Relaxed structures from a DFT study of a Ge vacancy near the interface of SiO2 on relaxed Si0.25Ge0.75(001)

They can include metastable forms and reference structures, such as a clean host or a free molecule. Learned potentials proposed many of the starting structures, and made any amorphous part.

A periodic cell (Ge69H4O72Si66, charge -1, net moment 1 μB), relaxed in r2SCAN:
211
Lattice="11.2212 0 0 0 11.2212 0 0.0683 0.5976 30.4881" pbc="T T T"
O 10.444 5.668 0.12
O 10.811 0.342 0.171
O 3.414 0.038 0.509
Ge 1.575 7.586 0.476
O 5.153 9.358 0.602
Ge 6.419 1.253 0.68
Si 0.689 1.443 0.674
Si 4.766 4.931 0.674
Si 6.646 6.471 0.702
Si 9.887 10.371 0.824
Si 9.512 4.548 0.861
Ge 2.854 5.936 1.741
Si 2.461 0.475 1.81
Si 5.825 8.423 1.78
Ge 10.888 3.043 1.988
Ge 0.043 8.77 2.046
Ge 8.218 0.25 2.067
Ge 5.354 3.044 2.076
Ge 8.21 5.758 2.339
Ge 1.496 4.3 3.001
Ge 3.168 2.393 3.138
Ge 4.292 7.194 3.311
Ge 9.867 7.224 3.429
Ge 6.969 9.901 3.404
Ge 9.732 1.557 3.535
Ge 1.552 10.126 3.466
Ge 6.944 4.152 3.619
Ge 0.158 5.642 4.706
Si 2.981 8.621 4.76
Ge 5.531 5.643 4.865
Si 8.475 8.598 4.85
Ge 5.596 0.199 5.005
Ge 0.143 0.369 5.008
Si 8.455 2.919 4.973
Si 3.705 1.868 5.38
Ge 1.59 7.104 6.081
Ge 7.116 7.067 6.146
Si 9.943 9.947 6.137
Si 9.985 4.257 6.171
Si 4.325 4.069 6.269
Si 4.371 9.825 6.253
Ge 7.205 1.45 6.358
Ge 0.214 2.667 7.323
Ge 3.071 0.282 7.361
Ge 2.895 5.575 7.537
Ge 8.612 5.705 7.549
Ge 0.147 8.541 7.496
Ge 5.738 8.44 7.619
Ge 5.849 2.945 7.732
Ge 8.629 11.237 7.669
Ge 1.444 4.175 8.912
Ge 1.564 10.05 8.851
Ge 4.355 1.537 9.047
Ge 9.987 1.552 8.984
Ge 4.274 7.056 8.97
Ge 9.951 7.167 8.978
Ge 7.135 9.878 9.022
Ge 7.252 4.355 9.082
Ge 0.087 5.654 10.349
Si 2.939 8.58 10.292
Si 2.923 2.942 10.375
Si 8.62 2.922 10.416
Ge 5.705 5.708 10.417
Si 8.537 8.531 10.398
Ge 0.134 11.332 10.396
Ge 5.738 11.307 10.435
Ge 1.534 7.126 11.679
Si 4.318 9.895 11.744
Si 9.91 9.918 11.728
Ge 1.567 1.554 11.794
Ge 7.189 1.556 11.79
Si 4.29 4.307 11.763
Si 9.941 4.287 11.8
Ge 7.126 7.144 11.786
Ge 0.049 8.485 13.063
Ge 2.996 11.328 13.147
Ge 0.131 2.959 13.224
Ge 5.737 2.998 13.156
Ge 2.904 5.694 13.167
Ge 8.513 5.674 13.151
Ge 5.672 8.53 13.194
Ge 8.583 11.32 13.182
Ge 1.468 9.907 14.405
Ge 4.423 1.556 14.577
Ge 9.927 1.567 14.635
Ge 4.21 7.148 14.621
Ge 9.919 7.052 14.551
Ge 7.168 9.887 14.58
Ge 1.536 4.316 14.72
Ge 7.071 4.416 14.677
Si 8.587 8.488 15.933
Si 2.737 8.555 15.914
Ge 0.163 11.304 15.942
Si 2.968 2.838 16.038
Si 8.498 2.981 15.986
Ge 5.835 11.326 16.005
Ge 0.097 5.781 16.14
Ge 5.628 5.88 16.129
Ge 3.841 10.333 17.028
Si 2.115 0.825 17.118
Si 10.382 9.486 17.114
Si 7.27 1.527 17.341
Si 0.904 7.807 17.252
Si 4.323 4.278 17.387
Si 7.115 7.352 17.413
Ge 9.958 4.182 17.495
H 10.968 3.142 18.005
O 8.469 0.881 18.3
O 7.76 6.235 18.401
O 6.546 8.526 18.438
O 3.33 5.07 18.488
H 4.026 9.982 18.501
Si 5.61 2.658 18.551
O 9.97 9.931 18.657
O 1.93 0.778 18.784
O 1.087 7.698 18.908
O 4.427 1.604 19.007
Si 8.922 5.483 19.232
Si 9.068 11.062 19.381
Si 2.976 1.585 19.72
Si 2.414 4.62 19.748
O 0.924 5.223 19.675
O 9.978 6.616 19.748
O 2.305 3.036 19.828
O 6.306 3.157 19.931
Si 6.702 9.132 19.933
Si 0.356 6.715 19.965
O 7.775 10.333 20.044
O 10.011 0.621 20.471
O 5.26 9.682 20.469
O 8.204 4.837 20.551
Si 6.753 4.263 21.001
O 5.609 5.409 21.032
O 7.16 7.963 20.98
O 3.216 1.021 21.202
O 3.018 5.111 21.155
O 4.004 7.504 21.253
O 0.659 7.206 21.471
Si 4.253 5.969 21.698
Si 4.456 8.989 21.706
Si 10.592 11.5 21.955
O 3.163 9.83 22.165
O 10.038 10.008 22.202
O 0.982 11.444 22.194
O 6.86 3.512 22.416
Si 2.592 11.34 22.377
Si 6.947 7.958 22.589
O 5.568 8.786 22.896
O 9.973 1.313 23.03
Si 0.506 6.964 23.056
O 6.867 6.457 23.165
O 4.23 5.829 23.31
O 8.182 8.607 23.344
O 10.985 5.562 23.361
Si 9.658 9.172 23.514
O 10.807 8.086 23.75
O 3.135 0.613 23.821
O 1.947 7.024 23.759
Si 6.592 3.061 23.939
O 5.248 2.186 24.095
Si 9.395 2.008 24.371
O 7.784 2.064 24.369
O 9.941 3.505 24.428
Si 3.217 6.346 24.468
Si 10.147 5.07 24.655
Si 7.147 5.938 24.681
O 6.547 4.431 24.826
O 8.749 5.858 24.841
O 9.539 10.095 24.801
Si 4.084 1.39 24.889
O 2.787 5.084 25.361
O 3.933 7.465 25.381
O 3.163 2.501 25.6
O 9.858 1.237 25.716
O 6.501 7.023 25.715
O 11.002 5.32 25.996
Si 10.161 10.902 26.016
O 4.695 11.63 26.039
O 0.542 10.655 26.11
Si 3.192 3.904 26.378
Si 5.155 7.64 26.43
O 5.181 9.197 26.903
O 4.63 4.185 27.05
Si 4.435 10.602 27.288
O 2.826 10.402 27.389
O 9.489 10.357 27.384
Si 1.344 11.006 27.483
O 1.258 1.383 27.64
O 2.149 3.837 27.581
Si 10.721 5.143 27.576
O 4.908 6.73 27.744
O 9.221 5.668 27.906
O 10.874 3.573 28.003
O 6.794 4.872 28.211
Si 5.212 5.19 28.171
Si 1.09 2.852 28.277
O 0.583 6.059 28.366
O 10.345 8.15 28.73
Si 10.217 9.752 28.701
O 0.533 10.312 28.702
O 4.902 11.172 28.749
Si 8.037 5.528 29
Si 0.128 7.12 29.519
O 4.554 4.963 29.623
O 7.503 6.917 29.697
O 1.407 2.76 29.843
H 7.075 2.55 29.944
O 9.36 10.21 29.985
O 8.586 4.54 30.173
H 2.605 9.19 30.337
Si 4.927 11.395 30.395

A periodic cell (Ge69H4O72Si66, charge -3, net moment 1 μB), relaxed in r2SCAN:
211
Lattice="11.2212 0 0 0 11.2212 0 0.0683 0.5976 30.4881" pbc="T T T"
O 10.654 5.412 0.115
O 11.14 0.327 0.321
O 3.621 11.219 0.276
O 5.354 9.296 0.44
Ge 6.737 1.161 0.519
Ge 1.684 7.422 0.571
Si 4.814 4.804 0.751
Si 6.696 6.378 0.758
Si 0.993 1.448 0.883
Si 10.116 10.381 0.876
Si 9.666 4.414 0.958
Si 5.874 8.382 1.718
Si 2.814 0.269 1.751
Ge 5.682 2.907 1.947
Ge 2.909 5.775 1.912
Ge 8.396 0.217 2.103
Ge 0.191 8.739 2.064
Ge 11.011 2.901 2.257
Ge 8.356 5.765 2.336
Ge 4.123 1.592 3.301
Ge 4.316 7.242 3.29
Ge 7.05 9.822 3.312
Ge 1.444 4.353 3.364
Ge 9.879 7.333 3.435
Ge 1.597 10.254 3.429
Ge 7.06 4.168 3.575
Ge 9.815 1.357 3.807
Ge 5.569 0.098 4.662
Si 2.924 8.662 4.677
Si 2.745 2.907 4.805
Ge 5.579 5.717 4.789
Ge 0.024 5.795 4.767
Si 8.514 8.701 4.855
Si 8.463 2.915 5.003
Ge 1.131 1.284 5.797
Si 9.95 10.282 5.915
Si 4.121 4.341 6.119
Ge 7.077 7.194 6.095
Ge 1.468 7.28 6.073
Si 4.221 9.976 6.136
Ge 6.959 1.514 6.188
Si 9.867 4.383 6.212
Ge 2.764 0.208 7.404
Ge 0.101 2.919 7.438
Ge 11.196 8.735 7.396
Ge 5.54 2.983 7.53
Ge 2.792 5.793 7.513
Ge 8.458 5.797 7.548
Ge 5.639 8.604 7.504
Ge 8.469 11.344 7.506
Ge 4.141 1.57 8.941
Ge 9.833 1.618 8.91
Ge 1.399 4.354 8.936
Ge 7.037 4.351 8.939
Ge 4.207 7.21 8.927
Ge 9.847 7.272 8.916
Ge 1.449 9.994 8.912
Ge 7.053 9.981 8.953
Si 2.82 3.013 10.347
Si 8.463 2.983 10.335
Ge 5.593 5.765 10.333
Ge 11.197 5.769 10.329
Si 2.832 8.604 10.336
Si 8.43 8.611 10.344
Ge 5.604 11.394 10.343
Ge 11.226 11.391 10.333
Ge 1.438 1.62 11.741
Ge 7.062 1.61 11.734
Si 4.193 4.376 11.723
Si 9.807 4.357 11.725
Ge 1.431 7.168 11.706
Ge 7.018 7.198 11.72
Si 4.218 9.977 11.711
Si 9.802 9.984 11.691
Ge 11.166 8.562 13.045
Ge 5.639 3.063 13.117
Ge 8.407 5.739 13.105
Ge 5.57 8.584 13.146
Ge 2.881 11.398 13.11
Ge 8.468 11.378 13.137
Ge 11.222 3.021 13.168
Ge 2.808 5.729 13.161
Ge 1.372 9.966 14.39
Ge 4.322 1.618 14.542
Ge 9.817 7.111 14.518
Ge 7.074 9.929 14.542
Ge 9.827 1.609 14.592
Ge 6.981 4.467 14.644
Ge 4.123 7.197 14.6
Ge 1.431 4.349 14.686
Si 8.493 8.541 15.917
Si 2.643 8.599 15.895
Ge 0.066 11.357 15.932
Si 2.863 2.879 16.022
Si 8.408 3.019 15.95
Ge 5.747 11.375 15.967
Ge 11.229 5.834 16.099
Ge 5.551 5.929 16.115
Ge 3.756 10.375 17.004
Si 2.025 0.862 17.105
Si 10.3 9.522 17.099
Si 0.818 7.84 17.245
Si 7.211 1.552 17.318
Ge 9.883 4.217 17.442
Si 4.258 4.298 17.352
Si 7.045 7.395 17.411
H 10.896 3.181 17.958
O 8.407 0.923 18.307
O 7.723 6.296 18.405
Si 5.542 2.668 18.507
O 3.314 5.068 18.515
O 6.476 8.549 18.469
H 3.95 10.024 18.479
O 9.883 9.947 18.654
O 1.852 0.804 18.779
O 1.014 7.697 18.908
O 4.368 1.603 18.969
Si 8.873 5.493 19.2
Si 8.998 11.088 19.376
O 0.896 5.197 19.646
Si 2.932 1.573 19.704
Si 2.39 4.611 19.758
O 9.941 6.587 19.781
O 2.287 3.03 19.878
O 6.197 3.176 19.911
Si 0.322 6.681 19.957
Si 6.649 9.158 19.955
O 7.699 10.38 20.053
O 9.95 0.604 20.494
O 8.149 4.818 20.503
O 5.207 9.686 20.516
Si 6.704 4.258 20.972
O 5.583 5.425 21.049
O 7.15 8.013 21.013
O 3.194 0.967 21.169
O 2.978 5.116 21.169
O 3.962 7.501 21.293
O 0.672 7.101 21.479
Si 4.22 5.962 21.715
Si 4.418 8.982 21.752
Si 10.555 11.447 21.957
O 3.125 9.818 22.222
O 10.077 9.923 22.183
O 0.948 11.451 22.18
O 6.848 3.487 22.376
Si 2.558 11.339 22.372
Si 6.942 7.989 22.621
O 5.536 8.768 22.936
O 9.908 1.205 23.065
Si 0.501 6.83 23.058
O 6.92 6.468 23.152
O 4.225 5.796 23.324
O 11.026 5.408 23.384
O 8.141 8.697 23.398
Si 9.682 9.108 23.51
O 10.723 7.913 23.695
O 3.086 0.658 23.803
O 1.923 6.936 23.807
Si 6.563 3.042 23.897
O 5.18 2.228 24.04
O 7.709 1.995 24.339
Si 9.319 1.912 24.396
O 9.876 3.405 24.442
Si 3.207 6.255 24.505
Si 10.153 4.959 24.678
Si 7.182 5.906 24.657
O 6.563 4.408 24.783
O 8.781 5.803 24.826
O 9.758 10.009 24.807
Si 4.086 1.369 24.872
O 2.803 4.96 25.362
O 3.929 7.349 25.44
O 3.208 2.409 25.727
O 6.529 6.979 25.687
O 9.745 1.144 25.752
O 4.788 11.547 25.901
O 10.993 5.175 26.024
Si 10.25 10.857 26.057
O 0.646 10.823 26.158
Si 5.192 7.568 26.438
Si 3.239 3.848 26.452
O 5.223 9.139 26.824
O 4.688 4.18 27.071
Si 4.55 10.578 27.209
O 9.624 10.199 27.388
O 2.94 10.461 27.38
Si 10.757 5.094 27.627
Si 1.452 11.034 27.564
O 2.222 3.821 27.673
O 5.025 6.69 27.778
O 1.35 1.378 27.898
O 9.246 5.58 27.961
O 10.966 3.557 28.136
Si 5.273 5.144 28.239
O 6.838 4.754 28.321
O 0.617 6.105 28.285
Si 1.189 2.876 28.472
O 5.152 11.151 28.597
O 0.673 10.178 28.687
Si 10.333 9.697 28.771
O 10.365 8.103 28.964
Si 8.096 5.421 29.099
Si 0.235 7.033 29.587
H 7.476 2.304 29.746
O 4.547 4.955 29.657
O 7.539 6.819 29.737
O 1.526 2.903 30.028
O 9.522 10.381 29.969
O 8.684 4.457 30.27
Si 5.164 11.354 30.258
H 2.761 8.986 30.432

A periodic cell (Ge69H4O72Si66, charge +2), relaxed in HSE06:
211
Lattice="11.2212 0 0 0 11.2212 0 0.0683 0.5976 30.4881" pbc="T T T"
H 2.671 8.522 0.002
O 10.59 5.619 0.174
O 11.142 0.338 0.377
Ge 6.668 1.184 0.534
Ge 1.653 7.501 0.503
O 5.383 9.315 0.477
O 3.595 11.131 0.466
Si 4.785 4.846 0.701
Si 6.681 6.391 0.729
Si 0.975 1.514 0.78
Si 10.077 10.41 0.833
Si 9.636 4.529 0.902
Si 5.896 8.385 1.716
Si 2.759 0.404 1.802
Ge 2.914 5.875 1.846
Ge 5.663 2.983 1.945
Ge 0.076 8.711 2.02
Ge 8.358 0.213 2.063
Ge 11.055 3.048 2.097
Ge 8.306 5.775 2.34
Ge 1.434 4.454 3.289
Ge 4.311 7.277 3.278
Ge 7.073 9.824 3.329
Ge 4.173 1.567 3.351
Ge 9.864 7.29 3.439
Ge 1.627 10.083 3.364
Ge 9.759 1.628 3.56
Ge 7.025 4.196 3.593
Si 2.985 3.187 4.605
Si 2.926 8.611 4.744
Ge 5.619 11.303 4.702
Ge 0.035 5.797 4.781
Ge 5.592 5.763 4.769
Si 8.499 8.632 4.841
Ge 0.095 0.199 4.859
Si 8.438 2.944 4.995
Ge 1.482 7.223 6.124
Ge 7.086 7.169 6.146
Si 4.22 9.98 6.128
Ge 7.017 1.478 6.199
Si 9.907 4.337 6.172
Si 4.206 4.381 6.206
Si 9.883 9.995 6.207
Ge 0.109 2.829 7.444
Ge 5.605 2.943 7.551
Ge 8.486 5.728 7.59
Ge 2.815 5.769 7.566
Ge 0.028 8.569 7.566
Ge 5.623 8.587 7.566
Ge 2.824 11.333 7.568
Ge 8.462 11.326 7.599
Ge 1.451 4.274 8.938
Ge 9.879 1.545 8.967
Ge 4.179 1.587 8.986
Ge 7.059 4.317 8.982
Ge 4.224 7.176 8.981
Ge 9.833 7.171 9.006
Ge 1.424 9.948 9.015
Ge 7.053 9.93 9.004
Si 2.841 2.978 10.406
Si 8.49 2.958 10.362
Ge 5.621 5.737 10.381
Ge 11.212 5.681 10.366
Si 2.872 8.561 10.396
Si 8.435 8.562 10.4
Ge 5.627 11.343 10.392
Ge 11.243 11.358 10.436
Ge 1.454 7.111 11.731
Si 9.803 9.934 11.742
Ge 1.467 1.591 11.806
Ge 7.087 1.583 11.762
Si 9.825 4.301 11.77
Si 4.219 4.35 11.761
Ge 7.033 7.164 11.775
Si 4.233 9.944 11.756
Ge 5.667 3.037 13.148
Ge 8.43 5.702 13.14
Ge 11.178 8.503 13.072
Ge 11.243 2.991 13.218
Ge 2.832 5.693 13.199
Ge 5.588 8.556 13.193
Ge 8.478 11.343 13.173
Ge 2.913 11.368 13.157
Ge 1.398 9.924 14.403
Ge 4.354 1.585 14.574
Ge 9.835 1.585 14.627
Ge 9.838 7.065 14.553
Ge 4.137 7.168 14.634
Ge 7.087 9.907 14.579
Ge 1.446 4.329 14.726
Ge 7.004 4.44 14.678
Si 8.515 8.512 15.922
Si 2.66 8.576 15.915
Ge 0.088 11.324 15.922
Si 2.895 2.859 16.023
Si 8.433 3.005 15.984
Ge 5.766 11.356 16
Ge 11.24 5.799 16.136
Ge 5.572 5.901 16.133
Ge 3.774 10.355 17.016
Si 2.05 0.849 17.098
Si 10.313 9.506 17.1
Si 7.22 1.548 17.348
Si 0.829 7.823 17.256
Si 4.267 4.28 17.373
Si 7.072 7.371 17.424
Ge 9.917 4.181 17.489
H 10.941 3.128 17.939
O 8.426 0.905 18.279
O 7.768 6.241 18.344
O 6.508 8.524 18.45
Si 5.54 2.654 18.544
O 3.296 5.074 18.466
H 3.977 9.994 18.484
O 9.899 9.956 18.624
O 1.858 0.808 18.748
O 4.354 1.589 18.934
O 1.011 7.698 18.896
Si 8.888 5.481 19.224
Si 9.016 11.086 19.376
O 0.904 5.219 19.634
Si 2.924 1.583 19.696
Si 2.393 4.625 19.741
O 2.286 3.044 19.808
O 9.949 6.586 19.764
O 6.192 3.171 19.925
Si 6.662 9.149 19.945
Si 0.326 6.694 19.972
O 7.713 10.368 20.012
O 9.97 0.618 20.462
O 8.146 4.8 20.492
O 5.214 9.682 20.461
Si 6.7 4.258 20.988
O 5.594 5.432 21.042
O 7.156 8.008 20.995
O 3.006 5.119 21.133
O 3.184 1.001 21.157
O 3.972 7.515 21.247
O 0.664 7.144 21.475
Si 4.229 5.986 21.692
Si 4.423 8.996 21.71
Si 10.568 11.49 21.942
O 3.136 9.84 22.171
O 10.05 9.986 22.183
O 0.957 11.465 22.167
O 6.846 3.497 22.386
Si 2.563 11.35 22.357
Si 6.937 8.003 22.605
O 5.536 8.793 22.893
O 9.936 1.28 23.023
Si 0.5 6.913 23.063
O 6.901 6.493 23.163
O 4.213 5.849 23.299
O 11.013 5.5 23.388
O 8.141 8.7 23.369
Si 9.66 9.16 23.497
O 10.747 8.012 23.703
O 3.107 0.652 23.789
O 1.922 7.004 23.804
Si 6.58 3.057 23.91
O 5.215 2.218 24.067
O 7.747 2.038 24.348
Si 9.355 1.977 24.356
O 9.9 3.47 24.415
Si 3.207 6.316 24.477
Si 10.143 5.021 24.659
Si 7.17 5.931 24.659
O 6.56 4.431 24.789
O 9.664 10.06 24.802
Si 4.088 1.38 24.854
O 8.767 5.842 24.852
O 2.818 5.016 25.337
O 3.927 7.393 25.439
O 9.819 1.221 25.712
O 3.2 2.438 25.682
O 6.519 6.991 25.714
O 4.741 11.575 25.945
O 10.982 5.221 26.024
Si 10.219 10.913 26.006
O 0.61 10.769 26.138
Si 3.23 3.877 26.386
Si 5.183 7.597 26.433
O 5.206 9.158 26.885
O 4.659 4.18 27.078
Si 4.501 10.587 27.212
O 9.568 10.326 27.374
O 2.899 10.451 27.418
Si 1.414 11.038 27.516
O 2.189 3.857 27.6
Si 10.742 5.122 27.601
O 1.307 1.391 27.822
O 5.002 6.714 27.785
O 9.241 5.625 27.974
O 10.947 3.599 28.154
Si 5.237 5.168 28.202
O 0.58 6.128 28.326
Si 1.175 2.89 28.364
O 6.802 4.775 28.356
Si 10.285 9.784 28.706
O 0.625 10.249 28.699
O 5.047 11.174 28.657
O 10.316 8.188 28.91
Si 8.071 5.459 29.062
Si 0.155 7.122 29.526
O 4.526 4.976 29.651
H 7.419 2.41 29.813
O 7.532 6.851 29.753
O 1.564 2.866 29.934
O 9.485 10.414 29.961
O 8.675 4.517 30.263
Si 5.103 11.342 30.277

A periodic cell (Ge69H4O72Si66, charge +1, net moment 1 μB), relaxed in HSE06:
211
Lattice="11.2212 0 0 0 11.2212 0 0.0683 0.5976 30.4881" pbc="T T T"
O 10.607 5.596 0.163
O 11.151 0.346 0.379
Ge 6.692 1.195 0.528
Ge 1.668 7.505 0.53
O 5.395 9.313 0.465
O 3.608 11.135 0.497
Si 4.798 4.854 0.715
Si 6.69 6.4 0.741
Si 0.984 1.517 0.806
Si 9.647 4.522 0.909
Si 10.092 10.416 0.851
Si 5.894 8.393 1.722
Si 2.776 0.428 1.838
Ge 5.668 2.97 1.932
Ge 2.909 5.857 1.865
Ge 0.103 8.734 2.046
Ge 8.37 0.219 2.076
Ge 11.066 3.056 2.123
Ge 8.322 5.78 2.34
Ge 1.473 4.431 3.324
Ge 4.3 7.289 3.277
Ge 7.066 9.836 3.331
Ge 4.17 1.645 3.36
Ge 9.871 7.302 3.437
Ge 1.601 10.142 3.42
Ge 9.764 1.628 3.581
Ge 7.012 4.214 3.578
Ge 5.601 0.109 4.678
Si 2.909 8.623 4.744
Si 2.849 3.072 4.765
Ge 0.039 5.792 4.763
Ge 5.58 5.775 4.777
Si 8.496 8.641 4.837
Ge 0.107 0.294 4.995
Si 8.42 2.958 4.981
Ge 1.475 7.218 6.123
Ge 7.091 7.167 6.123
Si 4.236 9.974 6.109
Ge 7.007 1.483 6.19
Si 9.899 4.338 6.153
Si 4.194 4.387 6.16
Si 9.866 10.001 6.2
Ge 0.105 2.758 7.358
Ge 5.591 2.961 7.525
Ge 2.817 5.752 7.548
Ge 8.485 5.725 7.579
Ge 5.625 8.572 7.558
Ge 11.232 8.566 7.553
Ge 2.866 11.282 7.604
Ge 8.442 11.321 7.595
Ge 9.871 1.542 8.944
Ge 1.437 4.235 8.883
Ge 4.19 1.595 8.978
Ge 7.055 4.31 8.968
Ge 4.211 7.166 8.969
Ge 9.832 7.163 8.999
Ge 1.412 9.929 9.014
Ge 7.043 9.922 8.999
Si 8.487 2.949 10.346
Ge 11.213 5.651 10.333
Si 2.829 2.972 10.386
Ge 5.615 5.73 10.367
Si 2.864 8.547 10.392
Si 8.431 8.554 10.392
Ge 5.62 11.335 10.386
Ge 11.231 11.355 10.421
Si 4.211 4.343 11.745
Ge 1.445 7.086 11.712
Si 4.224 9.938 11.75
Si 9.799 9.928 11.732
Ge 1.46 1.583 11.792
Ge 7.085 1.577 11.751
Si 9.821 4.293 11.756
Ge 7.025 7.157 11.765
Ge 5.659 3.03 13.135
Ge 8.426 5.696 13.128
Ge 11.176 8.49 13.056
Ge 2.903 11.361 13.149
Ge 11.238 2.984 13.206
Ge 2.828 5.684 13.188
Ge 5.583 8.55 13.185
Ge 8.473 11.336 13.164
Ge 1.39 9.912 14.392
Ge 9.832 7.062 14.543
Ge 4.348 1.58 14.565
Ge 9.832 1.577 14.617
Ge 4.131 7.162 14.625
Ge 7.082 9.902 14.572
Ge 1.442 4.321 14.716
Ge 6.999 4.433 14.664
Si 8.511 8.51 15.917
Si 2.655 8.569 15.909
Ge 0.086 11.316 15.915
Si 2.889 2.854 16.018
Si 8.428 2.998 15.973
Ge 5.762 11.352 15.994
Ge 11.237 5.797 16.125
Ge 5.571 5.897 16.123
Ge 3.769 10.35 17.01
Si 2.046 0.844 17.093
Si 10.31 9.502 17.096
Si 7.218 1.545 17.343
Si 0.823 7.818 17.252
Si 4.264 4.276 17.362
Si 7.067 7.367 17.417
Ge 9.912 4.178 17.475
H 10.934 3.127 17.936
O 8.422 0.908 18.286
O 7.764 6.244 18.346
Si 5.538 2.653 18.536
O 3.299 5.072 18.464
O 6.505 8.519 18.451
H 3.969 9.992 18.479
O 9.9 9.956 18.624
O 1.857 0.808 18.747
O 4.357 1.582 18.932
O 1.007 7.69 18.895
Si 8.886 5.473 19.214
Si 9.016 11.085 19.375
O 0.905 5.211 19.634
Si 2.927 1.579 19.691
Si 2.397 4.624 19.737
O 2.296 3.042 19.813
O 9.946 6.574 19.766
O 6.175 3.173 19.925
Si 6.662 9.147 19.942
Si 0.324 6.684 19.968
O 7.714 10.365 20.014
O 9.969 0.614 20.467
O 8.142 4.792 20.484
O 5.216 9.681 20.464
Si 6.695 4.259 20.983
O 5.595 5.439 21.043
O 7.156 8.008 20.997
O 3.008 5.125 21.129
O 3.185 0.999 21.155
O 3.972 7.519 21.262
O 0.661 7.132 21.474
Si 4.23 5.987 21.695
Si 4.427 9.001 21.717
Si 10.569 11.491 21.947
O 3.141 9.846 22.181
O 10.057 9.987 22.191
O 0.959 11.47 22.173
O 6.841 3.501 22.384
Si 2.566 11.357 22.361
Si 6.941 8.006 22.606
O 5.544 8.802 22.897
O 9.935 1.281 23.029
Si 0.503 6.904 23.063
O 6.901 6.497 23.164
O 4.211 5.838 23.302
O 11.018 5.493 23.395
O 8.148 8.698 23.37
Si 9.667 9.156 23.504
O 10.752 8.006 23.701
O 3.11 0.664 23.792
O 1.927 7 23.8
Si 6.578 3.065 23.91
O 5.216 2.224 24.067
O 7.748 2.049 24.346
Si 9.355 1.977 24.365
O 9.912 3.465 24.431
Si 3.212 6.318 24.482
Si 10.149 5.019 24.672
Si 7.173 5.938 24.662
O 6.558 4.439 24.788
O 8.769 5.838 24.848
O 9.672 10.05 24.812
Si 4.089 1.39 24.863
O 2.821 5.029 25.355
O 3.938 7.407 25.426
O 9.802 1.211 25.718
O 3.203 2.455 25.683
O 6.525 7.006 25.709
O 10.986 5.23 26.032
Si 10.217 10.907 26.02
O 4.745 11.587 25.952
O 0.609 10.783 26.142
Si 3.236 3.887 26.403
Si 5.187 7.61 26.431
O 5.206 9.172 26.882
O 4.668 4.19 27.085
Si 4.502 10.601 27.225
O 9.572 10.315 27.384
O 2.898 10.463 27.409
Si 1.414 11.051 27.522
O 2.199 3.861 27.616
Si 10.751 5.14 27.615
O 1.307 1.404 27.822
O 5.003 6.722 27.774
O 9.247 5.638 27.976
O 10.957 3.615 28.162
Si 5.247 5.181 28.21
O 6.813 4.793 28.348
O 0.593 6.15 28.322
Si 1.181 2.899 28.386
Si 10.292 9.785 28.725
O 0.63 10.257 28.699
O 5.038 11.186 28.666
O 10.327 8.191 28.927
Si 8.08 5.47 29.071
Si 0.176 7.129 29.545
O 4.535 4.999 29.654
H 7.455 2.361 29.784
O 7.536 6.862 29.753
O 1.569 2.868 29.95
O 9.497 10.424 29.973
O 8.682 4.52 30.262
Si 5.113 11.354 30.297
H 2.749 9.11 30.476
